Task: estimate the DD-RSH-CAM result for the copper interstitial in stibnite Sb2S3.
Answer: distance from the Cu atom to its nearest neighbour, S (charge +2) 2.31 Å, distance from the Cu atom to its nearest neighbour, S (charge +1) 2.28 Å, distance from the Cu atom to its nearest neighbour, S (charge -1) 2.24 Å and distance from the Cu atom to its nearest neighbour, S (charge -3) 2.28 Å